Calculated properties

We ran OFR2 on rubidium silver antimonide (Rb3Ag3Sb2) (#166) and found that its formation enthalpy is -0.36 eV per atom. We ran PET-OMat-S (machine-learned potential) on titanium iridium nitride (Ti2IrN) (#166) and found that its formation enthalpy is -1.26 eV per atom. We ran r²SCAN on silver cadmium lead sulfide (Ag2CdPbS4) (#121) and found that its formation enthalpy is -0.35 eV per atom. We ran GGA-PBEsol on lanthanum neodymium indium oxide (LaNdIn2O2) (#74) and found that its formation enthalpy is -2.11 eV per atom. We ran vdW-DF2 on lithium selenide (Li5Se) (#189) and found that its formation enthalpy is -0.49 eV per atom. We ran vdW-DF-cx on intermetallic CaAg2In (#123) and found that its formation enthalpy is -0.24 eV per atom. When titanium tungsten boride (TiWB) (#63) is calculated with GGA-PBEsol, the formation enthalpy is -0.62 eV per atom. When intermetallic TiFeCuIn (#216) is calculated with LAK (remark: not the ground state; doubtful), the formation enthalpy is -0.01 eV per atom.